First-principles data

Formula, Symmetry, Method, Formation energy per atom [eV per atom]
ordered Ge0.125Si0.875, I-42m, HSE06+D3, 0.01